When planar-constrained hexagonal h-GaN with 4.17% of the cations replaced by Zn and 2.08% by Ta (no applied stress, one SQS realization with cell contents Ga₄₅Zn₂TaN₄₈) is calculated with r2SCAN+rVV10, the effective coordination number of N is 3.5 and the mean bond length of N is 1.939 Å. We ran r2SCAN+rVV10 on rev-vdW-DF2 geometries on an ordered monolayer of the carboxylic acid C9H18O2 (R-COOH → RCOO* + ½ H2, R = octyl) on bare Co(0001) (5.44 molecules per nm², 2 per cell) (remark: not checked against measurements) and found that its reaction energy per molecule (from the uncoated surface and the gas, negative if favourable) is -1.69 eV and its work function of the uncoated surface is 5.13 eV. When a bilayer of MoSSe (Se-Mo-S from the bottom) on MoSSe (S-Mo-Se from the bottom) in AbA AbA stacking (sites lettered from the bottom, anions in capitals) is calculated with optB86b-vdW (remark: not checked against measurements; sensitive to the choice of valence shells), the energy relative to AbA BcB stacking is 66.21 meV per unit cell and the interlayer spacing between the facing atomic planes is 3.804 Å. We ran CCSD(T)//PBE0-D3(BJ) on the gas-phase reaction AlEt → Al + Et (remark: not checked against measurements) and found that its bond dissociation enthalpy at 298 K is 269.1 kJ/mol. When the self-trapped-hole peroxide state (q = +2) in a-In-Ga-Zn-O with In:Ga:Zn = 1:4:1 (within a few Å of a VBM O site, initial bond lengths: O–Ga 1.80 Å, O–In 2.07 Å, O–Zn 2.09 Å) is calculated with DD-PBE0 (remark: a learned potential made the glass; not checked against measurements, and a related check on crystals missed; one site in one model; includes a lasting rearrangement of the glass), the transition level below conduction band (+2/0) is 2.43 eV and the transition level above valence band (+2/0) is 1.71 eV. When triisobutylaluminium adsorbed on methylated a-SiO₂ representing SiOCH, with surface densities of 2.8 nm⁻² for Si-CH₃ and 1.4 nm⁻² for OH (1.45 nm² surface unit cell) is calculated with transition-state theory on r2SCAN+rVV10 (remark: not checked against measurements; crowded by its periodic images; one patch of a glass that a learned potential made; the slab may have a lower form), the Arrhenius activation energy of molecular desorption (250 °C) is 1.20 eV, the log10 of the prefactor of molecular desorption in s⁻¹ (250 °C) is 20.0, the log10 of the rate constant of molecular desorption in s⁻¹ (150 °C) is 5.7, the log10 of the rate constant of molecular desorption in s⁻¹ (250 °C) is 8.5, the log10 of the rate constant of molecular desorption in s⁻¹ (350 °C) is 10.3 and the log10 of the rate constant of molecular desorption in s⁻¹ (450 °C) is 11.6. We ran HISS on an O vacancy in amorphous In-Ga-Zn oxide (In:Ga:Zn = 5:1:6) (162-atom sample no. 7, Fermi level at the conduction band minimum, against ½O2) (remark: a learned potential made the glass; not checked against measurements; the highest saddle's energy is only estimated; corrected for the glass's own relaxation) and found that its lowest formation energy plus long-range migration barrier (charge +2) is 3.54 eV. We ran RPBE ΔSCF on r2SCAN+rVV10 geometries on a Zr atom (bonded to 3 N and 5 C) of intact adsorbed ZrCp(NMe2)3 on clean Ru(0001) surface (areal coverage of 0.99 per square nanometer) (remark: its lab check passed, but had no case like this; its calibration, in a metal, may not carry over; less sure for a transition metal in a compound) and found that its core-level Zr 3d5/2 binding energy (from the Fermi level, calibrated to one measured line) is 180.34 eV. We ran HSE06 on r2SCAN geometries on an In atom (bonded to 6 O; 3.60 Å from the defect) at interstitial H (charge +1; as a hydroxyl; nearest metals Ga at 2.5 Å, In at 2.7 Å, Ga at 2.9 Å, Ga at 3.2 Å and In at 3.2 Å) in amorphous In-Ga oxide (In:Ga = 3:1) (remark: such values missed their lab check, which had only other elements; a learned potential made the glass) and found that its quadrupole coupling C_Q of ¹¹⁵In is -177 MHz. We ran r2SCAN+rVV10 on an MFM capacitor at V = 0 (film: Pca21 Hf₀.₅Zr₀.₅O₂ (111), both electrodes: Ru (0001)) (6 cation planes thick, ordered alloy, hcp Ru strained to fit the film, abrupt single-domain model, polarization counted from cubic fluorite, with Si in place of all the outermost cations at its top interface, at the top electrode) (remark: this method missed its lab check; includes any change in the interface's bonding) and found that its change in the electron barrier on polarization switching (pointing away from the electrode minus toward it) is -0.63 eV, its change in the electron barrier on polarization switching (pointing away from the electrode minus toward it, scaled to a thick film) is -0.53 eV and its effective screening length is -0.073 Å. We ran ωB97X-D3(BJ) on gaseous Ir(HCOO)(cod) (cod: 1,5-cyclooctadiene) and found that its dipole moment is 1.42 D. When an extra O atom in amorphous Ir45Ta55 (in one cell, at the most stable site, with nearby atoms Ta 2.00, Ta 2.04, Ta 2.06, Ta 2.10 Å away) is calculated with r²SCAN (remark: a learned potential made the glass), the vibrational frequency of O in the fixed host (lowest of three modes) is 446 cm⁻¹, the vibrational frequency of O in the fixed host (middle of three modes) is 501 cm⁻¹ and the vibrational frequency of O in the fixed host (highest of three modes) is 625 cm⁻¹. When fluorine substituted on the oxygen site at the 180° domain wall on (010) in ferroelectric Pca2_1 Hf₀.₅Zr₀.₅O₂ (Pbca-like wall with tetragonal mode reversed and polar layers in registry, layered cation order along c, q = +1, defect at (0.25, 0.75, 0.25) in the nonpolar parent cell, 3-fold coordinated O site, one defect per 53 Å² of wall, wall motion with O passing through the cation plane) is calculated with PBEsol on r2SCAN+rVV10 geometries (remark: not checked against measurements), the barrier for the same area of wall without the defect is 0.729 eV. We ran r²SCAN on a Zn atom (bonded to 3 O; 3.06 Å from the defect) at an O vacancy holding two H (charge 0; as two H on metals; the missing O was bonded to 2 In and 1 Zn; nearest metals In at 2.1 Å, In at 2.1 Å, Zn at 2.2 Å, In at 3.2 Å and Zn at 3.2 Å) in a-InGaZnO (In:Ga:Zn = 5:1:3) (remark: such values missed their lab check; a learned potential made the glass) and found that its quadrupole coupling C_Q of ⁶⁷Zn is 57.2 MHz and its field-gradient asymmetry η is 0.22. When the clean m-HfO₂(-111) surface with an adsorbed Au_6 cluster (no reaction with the surface) is calculated with r2SCAN+rVV10 (remark: this method missed its lab check; rests on an intact structure that is metastable against reacting with the surface; the flat form isn't level), the energy of the heaped or upright form less the flat-lying form is -0.25 eV. We ran RPBE on Cu at the Rh(111)/TiN(111) coincidence interface with N-terminated TiN (A = 1.00 nm² per solute, coincidence lattice of 16:13 surface meshes, azimuthal rotation 13.9°, TiN strained by -0.4% and -0.4%) (remark: the same calculation in r2SCAN missed its lab check; an idealized interface, with no sites tried inside the TiN) and found that its Rice-Wang change in the work of separation per solute atom (negative if embrittling) (solute on the TiN fracture surface) is 0.22 eV. We ran DD-PBE0 on r2SCAN+rVV10 geometries on rutile-structured TiO₂ with Ti-site Hf substitution (1 in 8 f.u.) (fully relaxed, space group C2/m) (remark: not checked against measurements) and found that its calculated band gap is 3.23 eV. When the reaction Ru(EtCp)2 → C14H17Ru* + H* (by C-H scission; Ru(EtCp)2 = bis(ethylcyclopentadienyl)ruthenium) at a full inhibitor layer of butylphosphonic acid (bound by BuPO3H2 → PC4H10O3* + ½ H2; 5.4 per nm²), less one molecule per cell, on bare Cu(111) (1.48 nm² cell) is calculated with r2SCAN+rVV10 (remark: an unconfirmed saddle; the inhibitors move aside, over an unknown barrier; the reference layer relaxed to a lower form), the reacting C-H distance at the transition state is 1.92 Å, the reacting H-Cu distance at the transition state is 1.56 Å and the reacting C-Cu distance at the transition state is 2.15 Å. When SiMe3(NHSiMe3) adsorbed on bare Pt(111) (molecularly adsorbed at 0.94 per nm²) is calculated with r2SCAN+rVV10 (remark: at best metastable, as a reacted form is lower in r2SCAN+rVV10), the deformation energy of the surface is 0.00 eV, the deformation energy of the adsorbate is 0.09 eV, the interaction energy of the deformed adsorbate and surface is -1.20 eV and the nonlocal dispersion term of the adsorption energy is -0.77 eV. When the gas-phase dissociative ionization e⁻ + BMe2(NSi2H6) → BMe(NSi2H6)⁺ + CH3 + 2 e⁻ is calculated with r2SCAN-D4//ωB97X-D3(BJ) (remark: not checked against measurements), the thermochemical threshold energy at 0 K is 9.58 eV. When the gas-phase dissociative ionization e⁻ + MoO2MeCl → MoO2Me + Cl⁺ + 2 e⁻ is calculated with B2GP-PLYP-D3(BJ)//ωB97X-D3(BJ) (remark: not checked against measurements), the thermochemical threshold energy at 0 K is 17.54 eV. When the gas-phase fragmentation of the ZnH anion to H⁻ and neutral Zn is calculated with ωB97M-V//ωB97X-D3(BJ) (remark: not checked against measurements), the dissociation energy at 0 K is 0.96 eV. When the reaction SiMe3(NMe2) → C5H14NSi* + H* (by C-H scission; SiMe3(NMe2) = (dimethylamino)trimethylsilane) on bare TiSi₂(001) in the C54 phase (1.57 nm² surface unit cell, gas-phase pressure of 10 Pa) is calculated with transition-state theory on optB88-vdW//r2SCAN+rVV10 (remark: r2SCAN+rVV10 missed its lab check on sticking probabilities; assumes that the H is carried off; includes a rearrangement of the surface; other bonds change too; the slab has a lower form), the log10 of the net rate per site in s⁻¹, ignoring competing reactions (150 °C) is 1.1, the log10 of the net rate per site in s⁻¹, ignoring competing reactions (250 °C) is 0.4, the log10 of the net rate per site in s⁻¹, ignoring competing reactions (350 °C) is 0.0 and the log10 of the net rate per site in s⁻¹, ignoring competing reactions (450 °C) is -0.4. When AlHI* on Al-terminated Al₃Ta(110) is calculated with RPBE//rev-vdW-DF2 (remark: the same calculation in rev-vdW-DF2 missed its lab check), the formation energy (against Al(s) and HI(g)) is -1.30 eV. We ran rev-vdW-DF2//r2SCAN+rVV10 on the reaction GeH4(g) + Cl* → H* + GeH3Cl(g) (exchange with a surface group; the two bonds swap partners) at a surface Si atom on Si(001)-(2×1):Cl at an in-plane strain of −3.0% (surface cell area 2.22 nm²) (remark: not checked against measurements; includes a rearrangement after desorption) and found that its desorption energy of the gaseous product is -0.27 eV. When an isolated pair of neutral Rb and Bi atoms (lowest electronic state found, spin-unrestricted) is calculated with scalar-relativistic r2SCAN, the expectation value of S² (2.4 Å apart) is 2.01, the expectation value of S² (2.6 Å apart) is 2.01, the expectation value of S² (2.8 Å apart) is 2.01 and the expectation value of S² (3 Å apart) is 2.02. When the reaction NbF* + H* → Nb* + HF* on Si-terminated NbSi2(10-12) is calculated with harmonic transition-state theory on RPBE//rev-vdW-DF2 (remark: the surface itself rearranges; only an estimate, as no saddle converged), the log10 of the backward rate constant in s⁻¹ (300 °C, per site at unit coverages) is 13.1. When the reaction Mo(PhEt)2* → Mo(PhEt)* + PhEt* on Mo(110) precovered with 4.6 H per nm² (1.75 nm² cell, PhEt: ethylbenzene) is calculated with harmonic transition-state theory on r2SCAN+rVV10//rev-vdW-DF2 (remark: the same calculation in rev-vdW-DF2 missed its lab check on clean surfaces' barriers; the path may rise further; any barrier to entering the layer is left out; only an estimate, as no saddle converged; may be too fast, as any rise to the separated fragments isn't counted), the log10 of the reaction probability per collision from the gas (300 °C, if the layer doesn't block it) is 0.0. We ran HSE06 on r2SCAN+rVV10 geometries on germanium-doped ZrO₂ in the polar Pca2_1 phase, Ge on 6.25% of cation sites ((111) film with ε_xx = ε_yy = 0% in the film plane, one Zr₃₀Ge₂O₆₄ SQS supercell, homogeneous reversal, former spacer layers carrying the polarization afterwards and former polar layers acting as spacers) and found that its calculated band gap (at the transition state) is 5.69 eV. We ran rev-vdW-DF2 on atomic Si adsorbed on Si-terminated tetragonal MoSi2(112) precovered with 14.5 O per nm² (1.24 nm² surface supercell) (remark: this method missed its lab check on clean surfaces; the surface itself rearranges; the layer rearranges into a higher form than its reference, and a lower one may exist; the layer has a lower arrangement that the search missed; may include a further rebuilding of the surface) and found that its formation energy (against SiH4(g) and H2(g)) is 1.84 eV and its change in adsorption energy from the clean surface (positive if weaker) is 2.02 eV. We ran r²SCAN on a Ga atom (bonded to 4 O at 1.85 to 1.97 Å) (the higher in coupling of 2 such) in amorphous oxide of Ga and Zn in the atomic ratio 5:1 (non-defective cell, melt-quench realization 2) (remark: such values missed their lab check; a learned potential made the glass) and found that its quadrupole coupling C_Q of ⁷¹Ga is 22.3 MHz and its field-gradient asymmetry η is 0.25. When the reaction Ru(CO)5* → Ru(CO)4* + CO* on Ru/Si-terminated CsCl-type RuSi(110) is calculated with harmonic transition-state theory on r2SCAN+rVV10//rev-vdW-DF2 (remark: the same calculation in rev-vdW-DF2 missed its lab check on barriers; it probably has a faster way to split; further bonds break past the saddle), the log10 of the forward rate constant in s⁻¹ (200 °C) is 10.1, the log10 of the forward rate constant in s⁻¹ (300 °C) is 10.5, the log10 of the forward rate constant in s⁻¹ (400 °C) is 10.8, the log10 of the backward rate constant in s⁻¹ (300 °C, per site at unit coverages) is -5.4 and the log10 of the reaction probability per collision from the gas (300 °C) is 0.0.